Formula; Symmetry; Functional; Result
Li2CuP4O12; #2; r2SCAN; "valence band effective density of states Nv at 300 K 2.9e+20 cm⁻³; separation of the two highest valence bands in the VBM spin channel 0.58 eV; absolute energy difference between the majority- and minority-spin VBMs 0.43 eV"
Y3Cu2Ga3; Cmcm; r2SCAN; D(EF) 0.52 per eV per atom
intermetallic VFe2Pt8; #12; r2SCAN; "d(log moment)/d(log volume) 0.92; inverse volume compressibility 234 GPa"
intermetallic FeCo5; #12; r2SCAN; site-projected magnetic moment of Fe 2.99 μB
zinc hafnium chloride ZnHfCl6; #163; HSE06; "calculated direct gap Eg^dir 5.14 eV; calculated band gap including spin-orbit coupling 5.09 eV; calculated direct gap Eg,dir with spin-orbit coupling included 5.09 eV"
zirconium cobalt boride ZrCo3B2; #191; r2SCAN; "free-carrier plasma energy without interband screening 4.67 eV; lowest unscreened intraband plasma energy over electric-field directions 2.95 eV; energy of the lowest plasmon mode 14.00 eV; −ε1/ε2 at 633 nm 0.23; fraction of incident sunlight absorbed by an opaque specimen 39 %; VLT (10 nm film) 23 %"
strontium nickel rhodium oxide Sr4NiRh3O12; #229; r2SCAN+U; "Sr 4d partial density of states at the Fermi level per eV per Sr atom 0.055; Ni 3d partial density of states at the Fermi level per eV per Ni atom 0.055; Rh 4d partial density of states at the Fermi level per eV per Rh atom 1.01; O 2p partial density of states at the Fermi level per eV per O atom 0.18"
Pb4Pt2Sb2O13; Imm2; r2SCAN; valence-band separation Ev1 − Ev2 0.72 eV
NaCo(SO4)F·2H2O; #11; r2SCAN+U; C46 -9.6 GPa
lanthanum chromium uranium oxide LaCrUO6; #163; r2SCAN+U shifted to the HSE06 gap; "long-wavelength limit of the optical refractive index n∞ 2.08; high-frequency dielectric constant 4.31; 589 nm refractive index 2.13; optical anisotropy Δn in the long-wavelength limit 0.127; birefringence at 589 nm 0.144; Abbe number (νd) 25"
RbCaH2F; #123; r2SCAN; valence-band separation Ev1 − Ev2 0.00 eV
rubidium strontium scandium chloride RbSrScCl6; #163; r2SCAN+rVV10; "electric field gradient Vzz at Cl 4.88 ×10²¹ V/m²; chlorine electric field gradient (EFG) asymmetry parameter 0.52; magnitude of e²qQ/h at the Cl site 9.63 MHz; highest NQR transition frequency for Cl 5.02 MHz"
cerium cobalt boride CeCo4B4; #137; r2SCAN; θCW 278 K
LaCuAg2; C2/c; r2SCAN; "shortest Cu–Ag bond length 2.66 Å; shortest La–Cu bond length 3.08 Å"
intermetallic Sc2TiNi9; #123; r2SCAN; "interband part of Im ε(ω) at a photon energy of 3 eV 22; interband part of Im ε(ω) at a photon energy of 5 eV 7.9"
Hf4SnPN2; #187; r2SCAN; "optical dielectric constant (real part, 633 nm) 2.3; ε2 at 633 nm 21"